{"compound": "Co on the Mo site at the tetragonal MoSi₂(110)‖β-Si₃N₄(0001) coincidence interface", "system": "most stable site, one solute atom per 0.53 nm², matched at 3:1 surface cells, rotated by 29.9°, Si3N4 strained by 3.1% and 2.8%", "method": "DFT (r2SCAN)", "remark": "an idealized interface, with no sites tried inside the Si3N4", "r_min(Co–Si) measured from the solute [Å]": 2.38, "r_min(Co–Mo) measured from the solute [Å]": 3.02, "Bader charge of the Co solute [e]": -0.52, "on-site moment of the Co solute by Hirshfeld population analysis [Bohr magnetons]": 0.00, "atomic volume of the Co solute (Voronoi) [Å^3]": 12.9}